First-principles data

1. elemental ruthenium (Ru) (#194), S on a lattice site (S(Ru)), 96-site supercell: r2SCAN (remark: not checked against measurements) formation energy difference E_f(S_i) − E_f(this site), with any replaced atom at its bulk chemical potential 2.09 eV